Simulation summary

According to DFT-PBEsol, the (110) surface of MnFe3CoNi in P4mm (5.2 Å film) (remark: doubtful) has an electron work function of 4.74 eV.

At the DFT-HSE06 level, a thin film exposing the (001) face of WMoIrAg (around 10 Å in thickness, indices relative to the ordered structure's axes, outermost Mo exchanged for Ta) shows an electron work function of 3.67 eV.

At the DFT-r2SCAN level, a (110)-oriented Ir₂CoGe₄ surface in C2/m, monoclinic (9.8 Å thick film) shows an electron work function of 4.76 eV.

At the DFT-HSE06 level, a (110)-oriented CoPt₃Cu₂ surface in Pmm2, orthorhombic (8.7 Å thick film) shows an electron work function of 5.16 eV.

At the DFT-PBEsol level, a (110)-oriented Sc₃BiTe₂ surface in I4/mmm, tetragonal (8.8 Å thick film) shows an electron work function of 3.45 eV.

At the DFT (LDA) level, a (010)-oriented Ca₃Mg₂In₃ surface in Immm, orthorhombic (9.8 Å thick film) shows an electron work function of 2.60 eV.

At the DFT-HSE06 level, a thin film exposing the (110) face of Ti₄RhAg (film thickness ~8 Å) (remark: doubtful: the cells may be in different spin or electronic states, so their differences needn't come from the stated change) shows an electron work function of 4.05 eV.

At the DFT (LDA) level, a (110)-oriented YMnAu₄ surface in P4/mmm, tetragonal (10.0 Å thick film) shows an electron work function of 4.14 eV.

At the SG4 level, a (112̄0)-oriented LaPt₂PdSi₂ surface in P3̄m1, trigonal (10.5 Å thick film) shows an electron work function of 4.12 eV.

At the DFT-PBEsol level, a (112̄0)-oriented MnFeNi₂ surface in R3m, rhombohedral (4.9 Å thick film) (remark: doubtful) shows an electron work function of 4.38 eV.

According to DFT-PBEsol, the (110) surface of Fe5PtPd3Ni in P4mm (7.5 Å film) has an electron work function of 4.77 eV.

At the DFT-PBEsol level, a (101̄0)-oriented IrPd₂Te₆ surface in P3̄1m, trigonal (12.3 Å thick film) shows an electron work function of 4.77 eV.